| Formula | Case | Functional | Remark | Result |
|---|---|---|---|---|
| an isolated pair of neutral La and Tl atoms | lowest electronic state found, head-on collision, by centre-of-mass energy | scalar-relativistic CCSD(T) | not checked against measurements | distance of closest approach at 300 eV 1.050 Å; distance of closest approach at 3000 eV 0.581 Å |
| pair of neutral Cs and W atoms in vacuum | lowest state found, impact parameter b = 0, vs. Ecm | scalar-relativistic Hartree-Fock | not checked against measurements; lacks spin-orbit coupling, which matters here | distance of closest approach at 1 eV 2.799 Å; distance of closest approach at 3 eV 2.366 Å; distance of closest approach at 10 eV 1.951 Å; distance of closest approach at 30 eV 1.633 Å; distance of closest approach at 100 eV 1.305 Å |
| pair of neutral Zn and Re atoms in vacuum | lowest state found, impact parameter b = 0, vs. Ecm | scalar-relativistic ωB97M-V | not checked against measurements; lacks spin-orbit coupling, which matters here | distance of closest approach at 1 eV 2.259 Å; distance of closest approach at 3 eV 1.994 Å; distance of closest approach at 10 eV 1.668 Å; distance of closest approach at 30 eV 1.392 Å; distance of closest approach at 100 eV 1.108 Å |
| an isolated pair of neutral Ge and Se atoms | lowest electronic state found, head-on collision, by centre-of-mass energy | scalar-relativistic PBE0 | not checked against measurements | distance of closest approach at 1 eV 1.644 Å; distance of closest approach at 3 eV 1.592 Å; distance of closest approach at 10 eV 1.470 Å; distance of closest approach at 30 eV 1.285 Å; distance of closest approach at 100 eV 1.030 Å; distance of closest approach at 300 eV 0.808 Å |
| an isolated pair of neutral Br and Ba atoms | lowest electronic state found, head-on collision, by centre-of-mass energy | scalar-relativistic Hartree-Fock | not checked against measurements | distance of closest approach at 1 eV 2.175 Å; distance of closest approach at 3 eV 2.081 Å; distance of closest approach at 10 eV 1.877 Å; distance of closest approach at 30 eV 1.602 Å; distance of closest approach at 100 eV 1.257 Å; distance of closest approach at 300 eV 0.956 Å |
| pair of neutral Ne and Te atoms in vacuum | lowest state found, impact parameter b = 0, vs. Ecm | scalar-relativistic LDA | not checked against measurements | distance of closest approach at 1 eV 2.157 Å; distance of closest approach at 3 eV 1.776 Å; distance of closest approach at 10 eV 1.471 Å; distance of closest approach at 30 eV 1.224 Å; distance of closest approach at 100 eV 0.970 Å; distance of closest approach at 300 eV 0.735 Å |
| pair of neutral Si and Xe atoms in vacuum | lowest state found, impact parameter b = 0, vs. Ecm | scalar-relativistic Hartree-Fock | not checked against measurements | distance of closest approach at 1000 eV 0.567 Å; distance of closest approach at 3000 eV 0.3788 Å |
| pair of neutral Fe and As atoms in vacuum | lowest state found, impact parameter b = 0, vs. Ecm | scalar-relativistic ωB97M-V | not checked against measurements | distance of closest approach at 1 eV 1.762 Å; distance of closest approach at 3 eV 1.654 Å; distance of closest approach at 10 eV 1.466 Å; distance of closest approach at 30 eV 1.254 Å; distance of closest approach at 100 eV 1.002 Å; distance of closest approach at 300 eV 0.781 Å |
| pair of neutral Mo and Tl atoms in vacuum | lowest state found, impact parameter b = 0, vs. Ecm | scalar-relativistic ωB97M-V | not checked against measurements; lacks spin-orbit coupling, which matters here | distance of closest approach at 1 eV 2.263 Å; distance of closest approach at 3 eV 2.093 Å; distance of closest approach at 10 eV 1.827 Å; distance of closest approach at 30 eV 1.558 Å; distance of closest approach at 100 eV 1.248 Å |
| pair of neutral Se and Xe atoms in vacuum | lowest state found, impact parameter b = 0, vs. Ecm | scalar-relativistic Hartree-Fock | not checked against measurements | distance of closest approach at 1000 eV 0.683 Å; distance of closest approach at 3000 eV 0.4788 Å |
| pair of neutral Cr and As atoms in vacuum | lowest state found, impact parameter b = 0, vs. Ecm | scalar-relativistic CCSD(T) | not checked against measurements | distance of closest approach at 1 eV 1.776 Å; distance of closest approach at 3 eV 1.680 Å; distance of closest approach at 30 eV 1.276 Å; distance of closest approach at 100 eV 1.012 Å; distance of closest approach at 300 eV 0.776 Å; distance of closest approach at 1000 eV 0.541 Å |
| an isolated pair of neutral Sn and Bi atoms | lowest electronic state found, head-on collision, by centre-of-mass energy | scalar-relativistic MP2 | not checked against measurements | distance of closest approach at 300 eV 1.045 Å |
| pair of neutral Lu and Bi atoms in vacuum | lowest state found, impact parameter b = 0, vs. Ecm | scalar-relativistic ωB97M-V | not checked against measurements; lacks spin-orbit coupling, which matters here | distance of closest approach at 1 eV 2.167 Å; distance of closest approach at 3 eV 2.058 Å; distance of closest approach at 10 eV 1.848 Å; distance of closest approach at 30 eV 1.594 Å; distance of closest approach at 100 eV 1.294 Å |
| an isolated pair of neutral N and O atoms | lowest electronic state found, head-on collision, by centre-of-mass energy | scalar-relativistic LDA | not checked against measurements | distance of closest approach at 1 eV 0.854 Å; distance of closest approach at 3 eV 0.835 Å; distance of closest approach at 10 eV 0.781 Å; distance of closest approach at 30 eV 0.689 Å; distance of closest approach at 100 eV 0.548 Å; distance of closest approach at 300 eV 0.400 Å |
| pair of neutral Zr and La atoms in vacuum | lowest state found, impact parameter b = 0, vs. Ecm | scalar-relativistic MP2 | not checked against measurements; far from CCSD(T), as second order isn't enough | distance of closest approach at 1 eV 1.938 Å; distance of closest approach at 3 eV 1.870 Å; distance of closest approach at 10 eV 1.722 Å |
| pair of neutral Si and Tc atoms in vacuum | lowest state found, impact parameter b = 0, vs. Ecm | scalar-relativistic MP2 | not checked against measurements | distance of closest approach at 1000 eV 0.522 Å; distance of closest approach at 3000 eV 0.3519 Å |
| pair of neutral Mo and Lu atoms in vacuum | lowest state found, impact parameter b = 0, vs. Ecm | scalar-relativistic MP2 | not checked against measurements; less sure, as one determinant describes the pair poorly | distance of closest approach at 1 eV 1.814 Å |
| pair of neutral Sr and I atoms in vacuum | lowest state found, impact parameter b = 0, vs. Ecm | scalar-relativistic MP2 | not checked against measurements | distance of closest approach at 1 eV 2.220 Å; distance of closest approach at 3 eV 2.119 Å; distance of closest approach at 10 eV 1.906 Å; distance of closest approach at 30 eV 1.621 Å; distance of closest approach at 100 eV 1.266 Å; distance of closest approach at 300 eV 0.966 Å |
| pair of neutral Cr and Tc atoms in vacuum | lowest state found, impact parameter b = 0, vs. Ecm | scalar-relativistic CCSD(T) | not checked against measurements | distance of closest approach at 30 eV 1.202 Å; distance of closest approach at 100 eV 0.991 Å; distance of closest approach at 300 eV 0.795 Å; distance of closest approach at 1000 eV 0.593 Å; distance of closest approach at 3000 eV 0.4106 Å |
| pair of neutral Ca and Pt atoms in vacuum | lowest state found, impact parameter b = 0, vs. Ecm | scalar-relativistic r²SCAN | not checked against measurements; lacks spin-orbit coupling, which matters here | distance of closest approach at 1 eV 1.693 Å; distance of closest approach at 3 eV 1.634 Å; distance of closest approach at 10 eV 1.500 Å; distance of closest approach at 30 eV 1.317 Å; distance of closest approach at 100 eV 1.075 Å |
| pair of neutral N and Mo atoms in vacuum | lowest state found, impact parameter b = 0, vs. Ecm | scalar-relativistic MP2 | not checked against measurements | distance of closest approach at 1 eV 1.266 Å; distance of closest approach at 3 eV 1.232 Å; distance of closest approach at 10 eV 1.143 Å; distance of closest approach at 30 eV 1.007 Å; distance of closest approach at 100 eV 0.817 Å; distance of closest approach at 300 eV 0.627 Å |
| pair of neutral F and Cl atoms in vacuum | lowest state found, impact parameter b = 0, vs. Ecm | scalar-relativistic CCSD(T) | not checked against measurements | distance of closest approach at 1 eV 1.277 Å; distance of closest approach at 3 eV 1.219 Å; distance of closest approach at 10 eV 1.100 Å; distance of closest approach at 30 eV 0.944 Å; distance of closest approach at 100 eV 0.749 Å; distance of closest approach at 300 eV 0.563 Å |
| pair of neutral As and Br atoms in vacuum | lowest state found, impact parameter b = 0, vs. Ecm | scalar-relativistic PBE0 | not checked against measurements | distance of closest approach at 1 eV 1.793 Å; distance of closest approach at 3 eV 1.716 Å; distance of closest approach at 10 eV 1.559 Å; distance of closest approach at 30 eV 1.348 Å; distance of closest approach at 100 eV 1.070 Å; distance of closest approach at 300 eV 0.824 Å |
| pair of neutral S and Ca atoms in vacuum | lowest state found, impact parameter b = 0, vs. Ecm | scalar-relativistic LDA | not checked against measurements | distance of closest approach at 1 eV 1.683 Å; distance of closest approach at 3 eV 1.619 Å; distance of closest approach at 10 eV 1.458 Å; distance of closest approach at 30 eV 1.208 Å; distance of closest approach at 100 eV 0.946 Å; distance of closest approach at 300 eV 0.696 Å |
| pair of neutral C and Pd atoms in vacuum | lowest state found, impact parameter b = 0, vs. Ecm | scalar-relativistic r²SCAN | not checked against measurements | distance of closest approach at 1 eV 1.314 Å; distance of closest approach at 3 eV 1.263 Å; distance of closest approach at 10 eV 1.151 Å; distance of closest approach at 30 eV 0.995 Å; distance of closest approach at 100 eV 0.797 Å; distance of closest approach at 300 eV 0.614 Å |
| an isolated pair of neutral Ga and Ir atoms | lowest electronic state found, head-on collision, by centre-of-mass energy | scalar-relativistic LDA | not checked against measurements; lacks spin-orbit coupling, which matters here | distance of closest approach at 1 eV 1.719 Å; distance of closest approach at 3 eV 1.664 Å; distance of closest approach at 10 eV 1.537 Å; distance of closest approach at 30 eV 1.355 Å; distance of closest approach at 100 eV 1.114 Å |
| pair of neutral Se and Pt atoms in vacuum | lowest state found, impact parameter b = 0, vs. Ecm | scalar-relativistic LDA | not checked against measurements | distance of closest approach at 300 eV 0.924 Å; distance of closest approach at 1000 eV 0.685 Å; distance of closest approach at 3000 eV 0.506 Å |
| pair of neutral Cr and Ag atoms in vacuum | lowest state found, impact parameter b = 0, vs. Ecm | scalar-relativistic MP2 | not checked against measurements; less sure, as one determinant describes the pair poorly | distance of closest approach at 1 eV 1.953 Å; distance of closest approach at 3 eV 1.823 Å |
| pair of neutral F and Zn atoms in vacuum | lowest state found, impact parameter b = 0, vs. Ecm | scalar-relativistic Hartree-Fock | not checked against measurements | distance of closest approach at 1000 eV 0.403 Å; distance of closest approach at 3000 eV 0.2607 Å |
| pair of neutral Sc and W atoms in vacuum | lowest state found, impact parameter b = 0, vs. Ecm | scalar-relativistic Hartree-Fock | not checked against measurements; lacks spin-orbit coupling, which matters here | distance of closest approach at 10 eV 1.621 Å; distance of closest approach at 30 eV 1.357 Å; distance of closest approach at 100 eV 1.078 Å |
| pair of neutral H and Ti atoms in vacuum | lowest state found, impact parameter b = 0, vs. Ecm | scalar-relativistic LDA | not checked against measurements | distance of closest approach at 1 eV 1.118 Å; distance of closest approach at 3 eV 1.029 Å; distance of closest approach at 10 eV 0.849 Å; distance of closest approach at 30 eV 0.643 Å; distance of closest approach at 100 eV 0.4364 Å; distance of closest approach at 300 eV 0.2778 Å |
| an isolated pair of neutral K and Sc atoms | lowest electronic state found, head-on collision, by centre-of-mass energy | scalar-relativistic LDA | not checked against measurements | distance of closest approach at 1000 eV 0.4752 Å; distance of closest approach at 3000 eV 0.3113 Å |